Calculated properties

Q: What does GFN1-xTB (tight binding) give for NiCu₇ (No. 225) (+2% biaxial strain in the (001) plane, other dimensions held)?
A: The strain energy is 5.828 meV/atom and the average of the two in-plane principal stresses (tension taken as positive) is 2.764 GPa.

Q: What does LDA give for Bi₃Sb (No. 6) (+1.5% uniaxial strain along [001])?
A: The strain energy is 1.306 meV/atom and the uniaxial stress (+ tensile, − compressive) is 0.822 GPa.

Q: What does PBE give for BaPt₂S₃ (No. 92) (+0.8% biaxial strain in the (001) plane)?
A: The strain energy is 0.748 meV/atom and the average of the two in-plane principal stresses (tension taken as positive) is 0.721 GPa.

Q: What does PBEsol give for vacancy-ordered double perovskite Cs₂ZrI₆ (-1.6% biaxial strain in the (001) plane)?
A: The strain energy is 1.290 meV/atom and the average of the two in-plane principal stresses (tension taken as positive) is -0.317 GPa.

Task: estimate the PBEsol result for ordered Mg₀.₅Zn₀.₅O (No. 166) (-2.4% uniaxial strain along [1-100]).
Answer: strain energy 4.552 meV/atom and uniaxial stress (+ tensile, − compressive) -6.222 GPa

Q: What does PET-MAD-S 1.6 (machine-learned potential) give for ordered Al₀.₂₅Ga₀.₇₅P (No. 215) (+2.4% biaxial strain in the (001) plane, other dimensions held)?
A: The strain energy is 12.32 meV/atom and the average of the two in-plane principal stresses (tension taken as positive) is 3.878 GPa.

Q: What does Stillinger-Weber (force field) give for a sheet of MoSe2 (+2.4% uniaxial strain in its plane, at right angles to a shortest lattice vector, other dimensions held)?
A: The strain energy is 6.035 meV/atom and the 2D uniaxial stress σ (positive in tension) is 2.505 N/m.

Q: What does rev-vdW-DF2 give for MoSeTe (No. 187) (-1% biaxial strain in the (0001) plane)?
A: The strain energy is 2.793 meV/atom and the average of the two in-plane principal stresses (tension taken as positive) is -1.888 GPa.

Q: What does revPBE give for FePI (Pmn21) (+2% uniaxial strain along [010])?
A: The strain energy is 1.950 meV/atom and the uniaxial stress (+ tensile, − compressive) is 1.592 GPa.

Q: What does SCAN give for wurtzite SiGe (P63mc) (+3% biaxial strain in the (0001) plane)?
A: The strain energy is 22.96 meV/atom and the average of the two in-plane principal stresses (tension taken as positive) is 5.760 GPa.

Task: estimate the PBEsol result for Li₄CaN₂ (No. 141) (-2.4% biaxial strain in the (001) plane).
Answer: strain energy 7.945 meV/atom and average of the two in-plane principal stresses (tension taken as positive) -3.871 GPa

Q: What does LDA give for a sheet of HfSn2SSe5 (+1.5% biaxial strain in its plane)?
A: The strain energy is 3.950 meV/atom and the mean in-plane 2D stress (positive = tensile) is 1.142 N/m.

Q: What does LDA give for ordered Cd₀.₅Zn₀.₅Se (No. 160) (-1% biaxial strain in the (0001) plane)?
A: The strain energy is 1.791 meV/atom and the average of the two in-plane principal stresses (tension taken as positive) is -1.075 GPa.

Task: estimate the PBE result for κ-Fe₃AlC (-2.25% biaxial strain in the (110) plane, other dimensions held) (remark: doubtful).
Answer: strain energy 15.13 meV/atom and average of the two in-plane principal stresses (tension taken as positive) -11.33 GPa

Task: estimate the PBE+D3(BJ) result for SbAsP₂ (No. 1) (+6.75% shear strain between [010] and [100]).
Answer: strain energy 21.69 meV/atom and stress in shear 4.751 GPa

Q: What does GFN1-xTB (tight binding) give for laitakarite (Bi₄Se₃) (No. 166) (+0.8% biaxial strain in the (0001) plane)?
A: The strain energy is 0.745 meV/atom and the average of the two in-plane principal stresses (tension taken as positive) is 0.556 GPa.